Computed values

1. bare non-crystalline InGaZnO₄, surface Zn atom (bonded to 3 O, and to Cl of the adsorbate; 1.7 Å below the adsorbate-free surface's top heavy atom) beside intact adsorbed MoO2Cl2, coverage 0.86 × 10¹⁴ cm⁻²: HSE06 ΔSCF on r2SCAN+rVV10 geometries (remark: its lab check passed, but had no case like this; one small patch, and a learned potential made the glass; partly dissociated, with a bond stretched by over 18%; at best metastable, as a reacted form is lower) EB(Zn 2p3/2) − EB(substrate Zn 2p3/2) 0.65 eV
2. glassy SiO₂ of low density, one CO molecule: transition-state theory on r2SCAN+rVV10 (remark: not checked against measurements; the glass is a bond-switching model; uncertain by an order of magnitude or more; a real film may be far more permeable) base-10 logarithm of the dilute-gas permeability P in mol/(m s Pa) at 25 °C, median across 5 cells -13.1, base-10 logarithm of the dilute-gas permeability P in mol/(m s Pa) at 200 °C, median across 5 cells -13.7, base-10 logarithm of the dilute-gas permeability P in mol/(m s Pa) at 400 °C, median across 5 cells -13.9, base-10 logarithm of the dilute-gas permeability P in mol/(m s Pa) at 900 °C, median across 5 cells -13.8